DFT-PBEsol run on La2Mn2CGe2 (C2/m, no. 12) finished: cell volume per atom = 18.0 Å3/atom